Simulation summary

According to HSE06 hybrid DFT, IrCo4Ag3 (space group P3m1) (remark: doubtful: it includes the strain energy of another functional's geometry) has a ΔE_f of 0.06 eV atom⁻¹.